Simulation summary

Tb4MgIr (F-43m, no. 216)
functional: DFT-r2SCAN
Drude plasma frequency: 1.7 eV
Fermi velocity vF (rms): 0.19 ×10⁶ m/s
total DOS at the Fermi level (both spins): 0.79 per eV per atom
electron–phonon coupling constant λ: 0.51
transport e-ph coupling strength (λtr): 0.52
phonon energy at which the cumulative transport electron-phonon coupling reaches half its total: 7.8 meV

YZn12 (I4/mmm)
functional: DFT-r2SCAN
Drude plasma frequency: 5.9 eV
Fermi velocity vF (rms): 1.08 ×10⁶ m/s
total DOS at the Fermi level (both spins): 0.17 per eV per atom
electron–phonon coupling constant λ: 0.28
transport e-ph coupling strength (λtr): 0.30
phonon energy at which the cumulative transport electron-phonon coupling reaches half its total: 12 meV